DFT results

r2SCAN+U run on Th3P4-type Th3As4 finished: average volume per atom = 25.2 Å3/atom
r2SCAN+rVV10 run on CsOH·6H2O (No. 25) finished: average volume per atom = 8.3 Å3/atom
r²SCAN run on CuLuTe2 (No. 156) finished: average volume per atom = 27.3 Å3/atom
HSEsol run on CaKAs (No. 187) finished: average volume per atom = 35.8 Å3/atom
r²SCAN run on GaCuTi (No. 194) finished: average volume per atom = 14.3 Å3/atom
r²SCAN run on NaRh2O3(OH) (P21/m), no spin finished: average volume per atom = 10.0 Å3/atom
r2SCAN+D3 run on HfNI (R-3m) finished: average volume per atom = 20.6 Å3/atom
r²SCAN run on La2ZnAs4 (P-4m2) finished: average volume per atom = 24.0 Å3/atom
PBE run on VCrFeO7 (No. 6) finished: average volume per atom = 29.5 Å3/atom
r²SCAN run on WTa3C3 (No. 123) finished: average volume per atom = 12.0 Å3/atom
r²SCAN run on Zn6Sm2Sb7 (No. 166) finished: average volume per atom = 27.7 Å3/atom
r²SCAN run on Cr2CCl2 (P-3m1) finished: average volume per atom = 15.3 Å3/atom